formula & space group & theory & result \\
\hline
trigonal CsHgI & P$\bar{3}$m1 & r2SCAN+rVV10 & average Bader volume per Cs atom 40.0 Å^3; average Bader volume per Hg atom 45.0 Å^3; average Bader volume per I atom 57.6 Å^3 \\
La2Cu4InGa3 & P-4m2 & r2SCAN & In 5s PDOS per atom integrated over occupied states 1.1; band center ε_5s − E$_{F}$ of occupied In states -5.67 eV; In 5p PDOS per atom integrated over occupied states 2.2; band center ε_5p − E$_{F}$ of occupied In states -2.76 eV; Ga 4s PDOS per atom integrated over occupied states 1.3; band center ε_4s − E$_{F}$ of occupied Ga states -6.28 eV \\